DFT results

LDA predicts that a neutral missing mercury atom (v_Hg) in a sheet of HgI2 (mercuric iodide) (24 atoms/cell) (remark: doubtful) has an ionization potential of 6.27 eV.
SevenNet-0 (machine-learned potential) gives Pb substituting for In in Au3In3Sb (R-3) (1 in 12) a substitution energy of 0.22 eV.
PBEsol predicts that ordered Mg0.5Cd0.5Te (C2/m) has a volume of 26.5 Å³ per atom.
HSE06 predicts that SrYAgSSe2 (Cmcm) has a calculated band gap of 2.32 eV.
HSE06 predicts that Ni4Cu (C2/m) (remark: doubtful: the cell isn't fully relaxed) has a volume of 11.7 Å³ per atom.
r2SCAN predicts that a neutral missing niobium atom (v_Nb) (site 1 of 2) in Nb4ZnAlC2 (P-6m2) (32 atoms/cell) has a density of states within about 0.4 eV of the Fermi level of 0.404 states/eV per atom.
r2SCAN predicts that La5RuSn2(010) surface (Pbam) (film 18.7 angstroms in thickness) has a work function of 2.84 eV.
r2SCAN+rVV10 predicts that the (100) surface of Co6Pd (I4/mmm) (3.8 Å film) has a density of states within about 0.2 eV of the Fermi level of 0.939 states/eV per atom, a spin polarisation near the Fermi level of -68.25 % and a largest spin moment on one atom of 2.159 μB.
r2SCAN+D3(BJ) gives an ultrathin sheet of MgAl2Se4 (R-3m) (thickness of 2 layers) a hole mass (harmonic mean over directions) of 0.591 m_e.
r2SCAN predicts that a nitrogen-for-sulfur substitution (N_S) in YAsS (Pnma) (1/16 substitution) has a lattice constant a of 17.06 Å, a lattice constant b of 3.793 Å, a lattice constant c of 3.837 Å, a mean distance from the doped site to its 5 nearest neighbours of 2.525 Å and a change in volume per atom of -0.555 %.
vdW-DF3-opt1 gives CaZnGe(11-20) surface (P6_3/mmc) (film 8.5 angstroms in thickness) (remark: doubtful: it includes the strain energy of another functional's geometry) a surface energy of 1.15 J/m².
vdW-DF-C09 predicts that a tellurium-for-iodine substitution (Te_I) in CaMn2I6 (P-31m) (1/18 substitution) (remark: doubtful: it includes the strain energy of another functional's geometry) has a substitution energy of 1.96 eV.
B1WC gives a lead-for-indium substitution (Pb_In) in ordered In0.5Ga0.5Se (Pmma) (1/8 substitution) a calculated gap between filled and empty levels of 0.000 eV.
HSE06 gives TiNb2Cu (P4mm) (remark: doubtful: it includes the strain energy of another functional's geometry) a formation energy of 0.07 eV per atom.
HSE12s gives CoPt3(11-20) surface (R-3m) (film 4.1 angstroms in thickness) a work function of 4.59 eV.
HSE06 gives Ca4FeO5(110) surface (I4/m) (film 10.4 angstroms in thickness) (remark: doubtful: the result may have an error that comes from the set-up or the analysis) a largest spin moment on one atom of 3.498 μB.
LDA gives Mn2Fe (C2/c) a density of states within about 0.2 eV of the Fermi level of 1.097 states/eV per atom.
r2SCAN gives Co5Ag2Cu (P3m1) a density of states within about 0.4 eV of the Fermi level of 0.628 states/eV per atom, a spin polarisation near the Fermi level of -57.38 % and a largest spin moment on one atom of 1.988 μB.
r2SCAN+SOC predicts that a scandium-for-niobium substitution (Sc_Nb) (site 4 of 5) in TaNbC (P3m1) (20% Sc-doped) has a density of states within about 0.4 eV of the Fermi level of 0.412 states/eV per atom.
r2SCAN predicts that Pt2CuAl (I4/mmm) has a volume of 13.8 Å³ per atom.
HSE06 predicts that a neutral native cadmium interstitial (Cd_i) in Cd2GeSe4 (I-4) (35 atoms per supercell, pure elements as reference) (remark: doubtful: it includes the strain energy of another functional's geometry) has a formation energy of 1.84 eV.
r2SCAN+D3(BJ) gives Sb2ScBiSe3Te3 (Pm) a mean distance from Sc to its 6 nearest neighbours of 2.811 Å and a mean distance from Bi to its 6 nearest neighbours of 3.001 Å.
r2SCAN predicts that K2VBr6 (Fm-3m) has a largest spin moment on one atom of 1.207 μB.
DD-RSH-CAM predicts that an aluminum-for-manganese substitution (Al_Mn) in Na2MnSnSe4 (I-4) (1/4 substitution) (remark: doubtful: the k-mesh, or the interpolation on it, may be too coarse) has a calculated widest gap near the Fermi level of 1.959 eV.
rVV10 predicts that a carbon-for-selenium substitution (C_Se) (site 1 of 4) in 4Hc-tantalum diselenide (1/24 substitution) has a density of states within about 0.4 eV of the Fermi level of 0.624 states/eV per atom.
r2SCAN gives Hf substituting for W in WAs2 (C2/m) (1 in 12) a substitution energy of -2.11 eV.
r2SCAN predicts that La2Pt4PdGa3 (C222) has a lattice constant a of 5.852 Å, a lattice constant b of 5.862 Å and a lattice constant c of 11.32 Å.
rMS-RPBEl gives a gold-for-cobalt substitution (Au_Co) (4-fold site) in Co2P (dicobalt phosphide) (P-62m) (1/18 substitution) a density of states within about 0.4 eV of the Fermi level of 0.562 states/eV per atom, a spin polarisation near the Fermi level of -46.26 %, a net spin moment of the cell of 7.906 μB and a largest spin moment on one atom of 1.138 μB.
r2SCAN predicts that La3Ag2Ga4(010) surface (C2/m) (film 9.2 angstroms in thickness) has a mean distance to the nearest neighbour of 2.780 Å, a distance between the film's outermost nuclei of 7.021 Å and a shortest distance between two atoms of 2.535 Å.
PBEsol predicts that a silicon-for-arsenic substitution (Si_As) (5-fold site) in Sr2Pd4PAs3 (P-4m2) (1/12 substitution) has a density of states within about 0.4 eV of the Fermi level of 0.468 states/eV per atom.
r2SCAN predicts that YPd2Sn2(100) surface (P4/nmm) (film 8.8 angstroms in thickness) has a mean distance to the nearest neighbour of 2.735 Å, a distance between the film's outermost nuclei of 7.611 Å and a shortest distance between two atoms of 2.655 Å.
PBEsol+DMFT gives a lithium-for-copper substitution (Li_Cu) in TaCo4Cu (F-43m) (1/4 substitution) a largest lasting moment of a d shell in the paramagnet of 0.425 μB and a largest instantaneous moment of a d shell of 1.496 μB.